When a neutral tungsten vacancy (site 2 of 2) in titanium tungsten niobium oxide TiW₂NbO₈ (Pmmm, orthorhombic) (36 atoms/cell) is calculated with OFR2, the average DOS within approximately ±0.4 eV of the Fermi level is 0.431 states/eV per atom.